Calculated properties

Q: What does LAK give for a neutral Nb monovacancy (V_Nb) (next to 4 C) in AlC₂N₂Nb₃ (P3m1, #156) (32-atom supercell)?
A: The density of states within about 0.4 eV of the Fermi level is 0.381 states/eV per atom.

Task: estimate the HSE result for Sc substituting for Nb in NbIr (P4/mmm) (1 in 16).
Answer: density of states within about 0.4 eV of the Fermi level 0.663 states/eV per atom

Q: What does HSE give for V9Te5Se3 (P1) (remark: doubtful: the cells may differ in a second way, such as a distortion that only some of them made, so their differences needn't come from the stated change)?
A: The density of states within about 0.4 eV of the Fermi level is 0.394 states/eV per atom.

Q: What does MS-PBEl give for NTi₃Zn₃ (Fd3̄m, #227)?
A: The density of states within about 0.4 eV of the Fermi level is 0.690 states/eV per atom.

Task: estimate the r2SCAN+SOC result for LaNi₄Ti₇ (I4̄m2, #119) (middle one of the dopant pairs).
Answer: density of states within about 0.4 eV of the Fermi level 1.311 states/eV per atom

Task: estimate the r²SCAN result for AuCu₂GeMg₄ (C2/m, #12).
Answer: density of states within about 0.4 eV of the Fermi level 0.267 states/eV per atom and energy of mixing from Mg4Au3Ge and Mg4Cu3Ge in the R-3m structure -16.90 meV/atom

Q: What does r2SCAN+SOC give for a substitutional Pd impurity at the Ag site (Pd_Ag) in AgAl₃Cu (P3̄m1, #164) (substitution level 1/8)?
A: The density of states within about 0.4 eV of the Fermi level is 0.257 states/eV per atom.

Task: estimate the GGA-PBEsol result for Ir (C2/m, #12).
Answer: density of states within about 0.4 eV of the Fermi level 1.027 states/eV per atom

Q: What does r2SCAN+SOC give for a substitutional Al impurity at the Ge site (Al_Ge) (next to 4 Sn) in Ge₂Sn (I4̄m2, #119) (substitution level 1/20)?
A: The density of states within about 0.4 eV of the Fermi level is 0.145 states/eV per atom.

Q: What does r²SCAN give for In₂La₃Ni₄ (C2/m, #12) (remark: doubtful: the average over energy may be far from the value at the Fermi level itself, and can even change the other way)?
A: The density of states within about 0.4 eV of the Fermi level is 0.730 states/eV per atom.

Q: What does BEEF-vdW give for HfN₂Nb (Pbcm, #57)?
A: The density of states within about 0.4 eV of the Fermi level is 0.312 states/eV per atom.

Q: What does r²SCAN give for a neutral Ba monovacancy (V_Ba) in Al₂BaPt₂ (P4/nmm, #129) (30-atom supercell)?
A: The density of states within about 0.4 eV of the Fermi level is 0.493 states/eV per atom.